[PET-OMAD-S (machine-learned potential)] Ta3NbCN3 (Cm), at p = 3 GPa: mean atomic volume = 13.0 Å^3/atom
[DFT-PBEsol] ThB12 (Fm-3m), at 10 GPa: electronic density of states near the Fermi level (within about 0.4 eV) = 0.125 states/eV per atom
[optB88-vdW] HfZrSe4, sheet: conduction band minimum below the vacuum level = 5.30 eV
[DFT-r2SCAN] ZnCu (P4mm) (remark: doubtful): electronic density of states near the Fermi level (within about 0.2 eV) = 0.228 states/eV per atom
[WC] cubic CaVO3 (remark: doubtful): highest spin moment of any atom = 0.000 Bohr magnetons
[MACE-MPA-0+D3(BJ) (machine-learned potential)] WMo3S8 (Imm2), -1.5% biaxial strain in the (010) plane: mean atomic volume = 17.5 Å^3/atom
[SCAN] Li2NaAs (Fm-3m) (remark: without LO-TO splitting): maximum zone-center phonon frequency (no LO-TO splitting) = 335 cm⁻¹
[DFT-PBE] ordered Si0.5Ge2.5N4 (I-4), -2% (001) biaxial strain: electron band mass = 0.25 m_e